DFT results

Q: What does r2SCAN meta-GGA give for intermetallic KAu4Sn2 (I-4c2)?
A: The ⟨V_Bader⟩(K) is 21.7 Å³, the ⟨V_Bader⟩(Au) is 24.6 Å³ and the ⟨V_Bader⟩(Sn) is 22.8 Å³.